Calculated properties

[r2SCAN] tetragonal TiCuSiP in #129: absorption cross section per particle volume (C_abs/V) for a small sphere immersed in water, 400 to 700 nm = 12 μm²/μm³, absorption cross section per particle volume (C_abs/V) for a small sphere immersed in water, 700 to 1350 nm = 4.4 μm²/μm³